crystal  space group  system  method  result
TiNbAl₆  C2/m  -  SevenNet-l3i5 (machine-learned potential)  lowest ω_opt(Γ) (< 0 if imaginary) 131.0 cm-1
Mo₂P₃  P6̄m2  under biaxial strain of +2.25% in the (0001) plane, other dimensions fixed  r2SCAN meta-GGA  lowest ω_opt(Γ) (< 0 if imaginary) 141.2 cm-1
ordered W₀.₆₂₅Mo₀.₃₇₅  Pm  -  MACE-MPA-0 (machine-learned potential)  lowest ω_opt(Γ) (< 0 if imaginary) 72.90 cm-1
KNa₂SbSeS₃  Cm  -  DFT (PBEsol)  lowest ω_opt(Γ) (< 0 if imaginary) 62.13 cm-1; mean electronic dielectric constant ε∞ 4.713; zero-frequency electronic refractive index (directional average) 2.171
Ga₂Al₂AsSb₃  P3m1  under biaxial strain of +2% in the (112̄0) plane, other dimensions fixed  DFT (PBEsol)  lowest ω_opt(Γ) (< 0 if imaginary) 39.30 cm-1
In₃GaAsPSb₂  Cm  under biaxial strain of -1.5% in the (001) plane, other dimensions fixed  r2SCAN meta-GGA  lowest ω_opt(Γ) (< 0 if imaginary) 35.43 cm-1
Ti₃VAl₂N₂  P3m1  -  DFT (PBEsol)  lowest ω_opt(Γ) (< 0 if imaginary) 106.0 cm-1; ρab (phonon-limited, 300 K) 22.01 μΩ cm; ρph(300 K) along c 64.15 μΩ cm; λe-ph 0.346; electronic mean free path ℓ at 300 K 5.815 nm
ZrNbSb  I4/mmm  +1% biaxial strain in the (100) plane  DFT (PBEsol)  lowest ω_opt(Γ) (< 0 if imaginary) 85.50 cm-1
Zr8Fe3Ni  P422  -  r2SCAN meta-GGA  lowest ω_opt(Γ) (< 0 if imaginary) 79.77 cm-1
Ga₄AlP₂As₃  R3m  (0001) biaxial strain, ε = +3%  DFT (PBEsol)  lowest ω_opt(Γ) (< 0 if imaginary) 45.68 cm-1
HfZrZnIn  I4/mmm  at 10 GPa  r2SCAN meta-GGA  lowest ω_opt(Γ) (< 0 if imaginary) 73.71 cm-1
FeNbF6  Fm-3m  -  PET-OMat-S (machine-learned potential)  lowest ω_opt(Γ) (< 0 if imaginary) 32.33 cm-1